We ran ωB97M-V//ωB97X-D3(BJ) on gaseous SiHMeCl (name: chlorohydrido(methyl)silicon) (remark: not checked against measurements) and found that its vertical ionisation energy (VIE) is 8.16 eV, its AIE is 7.10 eV, its vertical electron affinity is 0.93 eV and its anion vertical detachment energy is 2.34 eV. When an O atom (bonded to 1 In and 2 Zn; 3.75 Å from the defect) at an O vacancy (charge +2; the missing O was bonded to 1 In and 3 Zn; nearest metals In at 2.2 Å, Zn at 2.3 Å, Zn at 2.4 Å, Zn at 2.5 Å and Ga at 3.6 Å) in low-density a-InGaZnO4 (ρ = 5.24 g/cm³) is calculated with DFT (r2SCAN) (remark: such values missed their lab check; a learned potential made the glass; includes a lasting rearrangement of the glass; the sign means little, as η is near 1), the ¹⁷O quadrupolar coupling constant C_Q is 4.15 MHz and the quadrupole asymmetry parameter η is 0.94. We ran DFT (r2SCAN) on an O atom (bonded to 4 Zn; 2.73 Å from the defect) at an O vacancy holding one H (charge +1; as H on metal; the missing O was bonded to 4 Zn; nearest metals Zn at 1.9 Å, Zn at 2.1 Å, Zn at 2.4 Å, Zn at 2.8 Å and Zn at 2.9 Å) in amorphous In-Ga-Zn oxide (In:Ga:Zn = 1:1:4) (remark: not checked against measurements; a learned potential made the glass; without the cell's charged background, about 0.2 eV higher per unit of positive charge; with the core hole its sign may differ) and found that its initial-state O 1s core-level shift (CLS) from the mean O binding energy in the defect-free film is 0.29 eV and its initial-state O 1s core-level binding energy shift relative to the same atom in the defect-free structure is 0.05 eV. When the reaction O-H* + WOCl4 → O-WOCl3* + HCl on amorphous Al2O3 with 7.2×10¹⁴ OH/cm² (lateral cell area: 1.11 nm²) is calculated with HSE06-D3(BJ)//r2SCAN+rVV10 (remark: r2SCAN+rVV10 missed its lab check on barriers; a higher saddle may lie on the way; one patch of a glass that a learned potential made; other bonds change too; the slab has a lower form), the ΔE‡ relative to the separated reactants is -1.50 eV. When Pb_Sn point defect in suspended monolayer 1T-SnS2 is calculated with rev-vdW-DF2, the charge state with the lowest formation energy at midgap EF is 0.00 e. When an O atom (bonded to 4 In; 3.56 Å from the defect) at an O vacancy (charge +2; the missing O was bonded to 3 In; nearest metals In at 2.3 Å, In at 2.4 Å, In at 2.5 Å, In at 2.8 Å and Ga at 3.7 Å) in amorphous In-Ga mixed oxide with a molar In-to-Ga ratio of 3:1 is calculated with HSE06 on r2SCAN geometries (remark: such values missed their lab check; a learned potential made the glass), the ¹⁷O quadrupolar coupling constant C_Q is 2.76 MHz. When T1-pentamolybdenum trisilicide is calculated with RPBE (remark: not checked against measurements), the squared Drude plasma frequency (ħω_p)² along a is 11.1 eV² and the squared Drude plasma frequency (ħω_p)² along c is 9.46 eV². When Sb-substituted SiGe (F-43m, 3.7% Sb occupancy on the Si site, 8.7×10²⁰ cm⁻³) (ordered-alloy model without spin-orbit coupling, periodic arrangement of neutral dopant atoms, undoped bulk r2SCAN cell dimensions) is calculated with TASK on r2SCAN geometries (remark: the same calculation in HSE06 missed its lab check), the calculated band gap change of the undoped host at the same electron concentration in a jellium background is -0.029 eV, the electron optical effective mass (undoped host, same electron concentration, jellium background) is 0.359 m_e and the bare plasma frequency ωp of the dopant-free host with equally many electrons in jellium is 1.82 eV. We ran HSE06 on r2SCAN geometries on R3m InGaZnO4 with 11.1% of the Zn atoms replaced by Ge (1.4×10²¹ cm⁻³) (non-SOC calculation, crystal with distinct Ga and Zn layers, ordered array of charge-neutral dopants, undoped lattice constants from r2SCAN) (remark: this method missed its lab check) and found that its BM shift (undoped host, RBA, same electron density n) is 1.902 eV, its optical mass for the same number of electrons added to the frozen bands of the undoped host is 0.619 m_e and its unscreened Drude plasma frequency of the pure host with equivalent rigid-band electron doping is 2.46 eV. When Ni on Hf's site in monoclinic HfO2 (P21/c) (charge 0, spin 1, about C1 symmetry, nucleus: O with 1 Ni at 2.08 Å and 3 Hf at 2.09 to 2.20 Å, 2.08 Å from the atom with the most spin) is calculated with PBEsol on HSE06 geometries (remark: the ground state is unsure; not a gapped ground state in this method), the isotropic hyperfine interaction with the oxygen-17 nucleus is -25.8 MHz, the ¹⁷O axial hyperfine parameter b with A∥ = a + 2b is -7.99 MHz, the CQ(¹⁷O) is -2.36 MHz and the atomic spin population (Voronoi partitioning) is 0.108 electrons. We ran rev-vdW-DF2 on scission of surface-bound Al(C2H5)Cl into surface-bound AlCl and C2H5 on the Al termination of θ-CuAl2(001) and found that its transition-state Al–C bond length for the bond being broken is 2.85 Å, its transition-state imaginary-mode wavenumber with immobile slab atoms, sign dropped is 80 cm-1 and its ZPE correction to the forward barrier is -0.03 eV. When gaseous EtCHO (name: propanal) is calculated with binary-encounter-Bethe (BEB) theory on Hartree-Fock orbitals with an ωB97M-V threshold (remark: not checked against measurements), the electron-impact total ionization cross section (TICS) at 10 eV is 0.000513 Å², the electron-impact total ionization cross section (TICS) at 12 eV is 0.191 Å², the electron-impact total ionization cross section (TICS) at 15 eV is 0.646 Å², the electron-impact total ionization cross section (TICS) at 20 eV is 2.27 Å², the electron-impact total ionization cross section (TICS) at 30 eV is 5.12 Å² and the electron-impact total ionization cross section (TICS) at 50 eV is 7.79 Å².